Simulation summary

Au₂CsNa₆ (R3̄m) was studied in r2SCAN+rVV10, where its magnetic moment per atom equals 0.0 μ_B/atom.
Mg₃Nb₂O₈ (C2/m) was studied in r2SCAN, where its magnetic moment per atom equals 0.0 μ_B/atom.
As₄BeCdSi₂ (I4̄) was studied in HSE06, where its magnetic moment per atom equals 0.0 μ_B/atom.
Within PBEsol, CsCl-type AuCd is found to have a magnetic moment per atom of 0.0 μ_B/atom.
Within r2SCAN, Na₄O₁₂Ti₅ (Cm) is found to have a magnetic moment per atom of 0.0 μ_B/atom.
Within r2SCAN+rVV10, HoTe₆Tl₉ (I4/m) (remark: 4f moments left out) is found to have a magnetic moment per atom of 0.0 μ_B/atom.
ZrNiAs (Pnma) was studied in r2SCAN, where its magnetic moment per atom equals 0.0 μ_B/atom.
Within r2SCAN, FeGaMn (Pnma) is found to have a magnetic moment per atom of 1.9 μ_B/atom.
HgLi₂SiTe₄ (I4̄2m) was studied in HSE06+D3, where its magnetic moment per atom equals 0.0 μ_B/atom.
Within r2SCAN, In₃S₆Sc (I4₁/amd) is found to have a magnetic moment per atom of 0.0 μ_B/atom.
Within HSE06, CdP2 (Pna21) is found to have a magnetic moment per atom of 0.0 μ_B/atom.
Within LDA, Ag₃₂NbY₃₁ (Im3̄m) (remark: the magnetic order is undecided) is found to have a magnetic moment per atom of 0.0 μ_B/atom.
Within r2SCAN+rVV10, CuCdGaS3 (P-4) is found to have a magnetic moment per atom of 0.0 μ_B/atom.
Fe₂Gd₃Ni₇ (R3̄m) was studied in r2SCAN, where its magnetic moment per atom equals 1.2 μ_B/atom.
Within r2SCAN+rVV10, GaS₂Sc₆Te₃ (C2/m) is found to have a magnetic moment per atom of 0.0 μ_B/atom.
AgIn₁₅S₈Se₁₆ (P1) was studied in r2SCAN+rVV10, where its magnetic moment per atom equals 0.0 μ_B/atom.
Within HSE06, AlCuGeSe₄ (I4̄) is found to have a magnetic moment per atom of 0.0 μ_B/atom.
Ba₂BiFeSe₅ (Pnma) was studied in r2SCAN+rVV10, where its magnetic moment per atom equals 0.0 μ_B/atom.
Within r2SCAN, AgGe₂Sr (Cmcm) is found to have a magnetic moment per atom of 0.0 μ_B/atom.
Within r2SCAN, AlMnPt₂ (I4/mmm) is found to have a magnetic moment per atom of 1.1 μ_B/atom.
Within r2SCAN, FeZn (P4/nmm) is found to have a magnetic moment per atom of 0.0 μ_B/atom.
Within r2SCAN+rVV10, CaH₆MnNa (F4̄3m) is found to have a magnetic moment per atom of 0.0 μ_B/atom.
Within HSE06, rock-salt cadmium monosulfide (Fm3̄m) is found to have a magnetic moment per atom of 0.0 μ_B/atom.
In₃Pd₁₂Ta (I4/mmm) was studied in r2SCAN, where its magnetic moment per atom equals 0.0 μ_B/atom.